SrMgPdAg in R3m by GGA-PBEsol → density of states within about 0.2 eV of the Fermi level 0.389 states/eV per atom, mean Fermi velocity 7.178 10⁵ m/s, shear modulus (Hill average) 23.34 GPa, Young's modulus (Hill average) 59.46 GPa, elastic constant C11 93.22 GPa, elastic constant C12 37.62 GPa